Calculations on a substrate-free Hf0.5Zr0.5O2 film 5 cation layers thick, cut parallel to the (111) plane of the monoclinic P21/c crystal (Hf and Zr in alternate planes, with 4 H2O taken up on each face per 49 Å² cell) with r²SCAN+rVV10 (remark: the same calculation in HSE06 missed its lab check; sensitive to the arrangement of H; the k-mesh can miss a band edge) yield an IP (bulk VBM, higher-vacuum-level side) of 6.41 eV and a depth of the bulk valence band maximum below the lower of the two surface vacuum levels of 6.29 eV.
Calculations on a free-standing (111) film of 5 cation layers cut from polar orthorhombic (Pca21) HfO2 (polar axis c, with 2 × (OH⁻ added on the positive face and H⁺ added on the negative face) per 45 Å² cell) with r²SCAN+rVV10 (remark: not checked against measurements; sensitive to the arrangement of H; the k-mesh can miss a band edge) yield an ionisation energy of the positively polarised face of 5.67 eV, an ionization potential of the negatively polarized surface of 5.60 eV, an EA of the positively polarized surface of 1.13 eV, an electron affinity χ of the negatively poled surface of 1.07 eV and a calculated bandgap energy (counting any surface states) of 4.53 eV.
With r²SCAN+rVV10, we obtain for a slab model of the antipolar orthorhombic Pbca ZrO2 (211) surface (free-standing, 4 cation layers) (indexed on a 10.1 × 5.3 × 5.1 Å cell, bare) (remark: the same calculation in HSE06 missed its lab check; the k-mesh can miss a band edge) a mean bulk-based ionization potential (IP) of the top and bottom surfaces of 7.43 eV.
Calculations on a freestanding ZnO thin film with (10-10) orientation and 6 cation layers derived from the wurtzite structure (P63mc) (2×1 cell, with 3 HF taken up on each face per 34 Å² cell) with one-shot HSE06 on r²SCAN+rVV10 orbitals and geometries (remark: not checked against measurements; sensitive to the arrangement of H; the k-mesh can miss a band edge) yield an ionization energy averaged over both surfaces of 7.55 eV, an average electron affinity (EA) of the top and bottom surfaces of 4.60 eV and a calculated bandgap energy (counting any surface states) of 2.95 eV.
Calculations on a freestanding anatase (I41/amd) TiO2 (110) slab with 13 cation layers (bare) with HSE06 on r²SCAN+rVV10 geometries (remark: this method missed its lab check; the k-mesh can miss a band edge) yield a mean bulk-based ionization potential (IP) of the top and bottom surfaces of 8.04 eV.
With HSE06 on r²SCAN+rVV10 geometries, we obtain for a free-standing (01-11) film of 6 cation layers cut from hexagonal (P-3m1) La2O3 (indexed on a 3.9 × 3.9 × 6.1 Å cell, at -2% biaxial strain, bare) (remark: not checked against measurements; the k-mesh can miss a band edge) an ionization energy averaged over both surfaces of 5.79 eV, an average electron affinity (EA) of the top and bottom surfaces of 1.03 eV and a calculated bandgap energy (counting any surface states) of 4.76 eV.
Calculations on the 5-cation-layer α-Ga2O3(11-20) slab (corundum, R-3c) in vacuum (indexed on a 5.0 × 5.0 × 13.4 Å cell, bare) with one-shot HSE06 on r²SCAN+rVV10 orbitals and geometries (remark: not checked against measurements; the k-mesh can miss a band edge) yield an ionization energy averaged over both surfaces of 8.27 eV, an average electron affinity (EA) of the top and bottom surfaces of 4.71 eV and a calculated bandgap energy (counting any surface states) of 3.57 eV.
With r²SCAN+rVV10, we obtain for a free-standing (10-10) film of 3 cation layers cut from wurtzite (P63mc) GaN (bare) (remark: the same calculation in HSE06 missed its lab check; the k-mesh can miss a band edge) a mean bulk-based ionization potential (IP) of the top and bottom surfaces of 6.12 eV.